DFT results

With HSE06@PBE, we obtain for M'-lutetium tantalate ((001) in-plane biaxial strain of +3%, no out-of-plane cell relaxation) a computed band gap of 6.07 eV.